- Ga2Al3P3As2 in R3m: PBEsol static relative permittivity 12.0
- CsKRbBiF6 in #146: r²SCAN+D3(BJ)-ATM static relative permittivity 7.3
- LuInS2 in #194: PBEsol static relative permittivity 35.0
- Sr2ZrTiO6 in #12, -1.6% equibiaxial strain in (001): r²SCAN static relative permittivity 57.0
- 6H-silicon carbide, +3% equibiaxial strain in (11-20): PBEsol static relative permittivity 10.9 [experimental value: unstrained SiC (α, 6H, P63mc): static permittivity 10.2]
- LiO (lithium peroxide) in #136, at a pressure of 6 GPa: LDA static relative permittivity 7.8
- Ba4SrAu2O8 in #139: r²SCAN static relative permittivity 22.2
- As2O3 (arsenic trioxide) in #159, at a pressure of 10 GPa: PBEsol (remark: doubtful: two programs disagree under PBEsol) static relative permittivity 21.6 [experimental value: As2O3 (senarmontite type, Fd-3m) at ambient pressure: static permittivity 3.3]
- Ca4Sn2Se5S in C2: PBEsol (remark: doubtful) static relative permittivity 38.9
- SrPdH4 in #71: r²SCAN static relative permittivity 11.4
- ScRhZn4 in #216, +1.2% [001] uniaxial strain: PBEsol (remark: doubtful) static relative permittivity 59.0
- YInAl2N4 in #82: PBEsol static relative permittivity 11.4